Computed values

LDA predicts that Co (space group Fm-3m) has a mass per unit volume of 9.733 g/cm³, an average nearest-neighbour interatomic distance of 2.423 Å, a lattice parameter a of 3.426 Å and a mean distance d_avg of the 12 nearest atoms from the Co site of 2.423 Å. Experiment gives Co (Fm-3m) a density of 8.8 g/cm³ (fcc, 298 K) and a = 3.544 Å (β, face-centered cubic, powder, 291 K, annealed at 793-823 K and quenched, X-ray diffraction).

PBEsol gives orthorhombic ZrHfSi2 (space group Pmc21) (+1.2% [001]/[010] shear strain) a DOS within ~0.2 eV of EF of 0.255 states/eV per atom.